First-principles data

According to r²SCAN+rVV10, a neutral Ge atom on In's site in clean InN(0001)-2×2 with In adatoms (1.30 nm² cell) (remark: the polar slab has an unscreened field) has a Bader charge of the Ge atom (in an adatom's place) of -0.23 e, a Bader charge of the Ge atom (in the top atomic layer (a site that bears an adatom)) of 1.25 e, a Bader charge of the Ge atom (in the top atomic layer (a threefold site)) of 1.83 e, a QTAIM charge of the Ge atom in the third atomic layer of 2.02 e and a Bader charge of Ge in layer 5 of 2.02 e.